Calculated properties

At the PET-MAD-S 1.6 (machine-learned potential) level, Cs2LiGaH4F2 (space group C2/m) shows a G_Hill of 11.98 GPa, a Young's modulus (Voigt–Reuss–Hill average) of 30.18 GPa, a highest Gamma-point phonon wavenumber of the calculated cell of 1493 cm⁻¹, a mixing enthalpy with respect to P-3m1 Cs2LiGaF6 and P-3m1 Cs2LiGaH6 of -9.619 meV per atom, a Hill-averaged Poisson ratio of 0.259 and a v_L (polycrystal) of 3.107 km/s.